Calculated properties

- H interstitial in amorphous In-Hf-Zn-O (In:Hf:Zn = 3:1:2), 145-atom model no. 2, EF = E_CBM, chemical potential from ½H2: HSE06 (remark: a learned potential made the glass; the activation energy is too high, to judge by measurements on In-Ga-Zn oxides) lowest formation energy plus long-range migration barrier (charge +1) 0.40 eV
- H interstitial in amorphous In-Ga-Zn-O (In:Ga:Zn = 5:1:3), 168-atom model no. 4, EF = E_CBM, chemical potential from ½H2: HSE06 (remark: a learned potential made the glass; the activation energy is too high, to judge by measurements) lowest formation energy plus long-range migration barrier (charge +1) -0.16 eV
- H interstitial in amorphous In-Sn-Zn-O (In:Sn:Zn = 4:1:1), 150-atom model no. 4, EF = E_CBM, chemical potential from ½H2: HSE06 (remark: a learned potential made the glass; the activation energy is too high, to judge by measurements on In-Ga-Zn oxides) lowest formation energy plus long-range migration barrier (charge +1) -0.19 eV
- interstitial H in amorphous In-Ga-Zn oxide (In:Ga:Zn = 2:3:1), 174-atom sample no. 6, Fermi level at the conduction band minimum, against ½H2: DD-PBE0 (remark: a learned potential made the glass; the activation energy is too high, to judge by measurements) lowest formation energy plus long-range migration barrier (charge +1) 0.82 eV
- interstitial H in amorphous In-Zn oxide (In:Zn = 2:1), mean over samples, Fermi level at the conduction band minimum, against ½H2: DD-PBE0 (remark: a learned potential made the glass; the activation energy is too high, to judge by measurements) lowest formation energy plus long-range migration barrier (charge +1) 0.03 eV
- hydrogen interstitial defect in a-Ga-Zn-O, Ga/Zn = 1/1, 162-atom model no. 2, EF = E_CBM, chemical potential from ½H2: HSE06 (remark: a learned potential made the glass; the activation energy is too high, to judge by measurements) lowest formation energy plus long-range migration barrier (charge +1) 0.82 eV
- interstitial H in amorphous In-Sn-Zn oxide (In:Sn:Zn = 1:1:1), 150-atom sample no. 3, Fermi level at the conduction band minimum, against ½H2: HSE06 (relaxed in HSE06) (remark: a learned potential made the glass; the activation energy is too high, to judge by measurements on In-Ga-Zn oxides) lowest formation energy plus long-range migration barrier (charge +1) -0.15 eV
- hydrogen interstitial defect in a-In-Mg-O, In/Mg = 5/1, 145-atom model no. 2, EF = E_CBM, chemical potential from ½H2: HSE06 (relaxed in HSE06) (remark: a learned potential made the glass; the activation energy is too high, to judge by measurements on In-Ga-Zn oxides) lowest formation energy plus long-range migration barrier (charge +1) -0.01 eV
- hydrogen interstitial defect in a-In-W-O, In/W = 14/1, mean across samples, EF at CBM, reservoir ½H2: HSE06 (remark: a learned potential made the glass; the activation energy is too high, to judge by measurements on In-Ga-Zn oxides) lowest formation energy plus long-range migration barrier (charge +1) -0.16 eV
- H interstitial in amorphous In-Ga-Zn-O (In:Ga:Zn = 4:1:1), 174-atom model no. 7, EF = E_CBM, chemical potential from ½H2: HISS (remark: a learned potential made the glass; the activation energy is too high, to judge by measurements; corrected for the glass's own relaxation) lowest formation energy plus long-range migration barrier (charge +1) 0.24 eV
- interstitial H in amorphous Sn-Zn oxide (Sn:Zn = 1:2), mean over samples, Fermi level at the conduction band minimum, against ½H2: r²SCAN (remark: a learned potential made the glass; the activation energy is too high, to judge by measurements on In-Ga-Zn oxides) lowest formation energy plus long-range migration barrier (charge +1) -0.07 eV
- hydrogen interstitial (H_i) in low-density amorphous InGaZnO4, density 4.75 g/cc, 168-atom model no. 8, EF = E_CBM, chemical potential from ½H2: r²SCAN (remark: a learned potential made the glass; the activation energy is too high, to judge by measurements) lowest formation energy plus long-range migration barrier (charge +1) 0.29 eV